formula, case, method, remark, FWHM at 0 K of the luminescence from electron capture by a centre of charge +4 [eV]
monoclinic hafnium oxide, "Te atom occupying an O lattice site (TeO), O site surrounded by 4 Hf atoms averaging 2.20 Å away, m_tot(q = +4) = 0 μB, m_tot(q = +3) = 1 μB", HSE, it has rearranged away from the named sites; one charge is never the lowest (negative U); an unsure charge correction; such values missed their lab check, 0.52